Formula & Space group & Method & Result \\
\hline
trigonal ZrTi4HfN6 & P3m1, #156 & PBEsol & lowest optical-branch frequency at the BZ center (negative for an imaginary mode) 95.12 cm⁻¹; phonon resistivity ρ_ph perpendicular to c at T = 300 K 18.93 micro-ohm cm; phonon resistivity ρ_ph parallel to c at T = 300 K 18.13 micro-ohm cm; e-ph coupling constant 0.688; electron MFP at 300 K 4.277 nm \\
rhombohedral Zn7S2Se3Te2 & R3m, #160 & PBEsol & lowest optical-branch frequency at the BZ center (negative for an imaginary mode) 26.98 cm⁻¹; direction-averaged lattice contribution to the thermal conductivity at 300 K 8.662 W/mK; κ_ph(300 K) perpendicular to the c axis 9.515 W/mK; directionally averaged lattice thermal conductivity at 300 K without isotope scattering 8.953 W/mK \\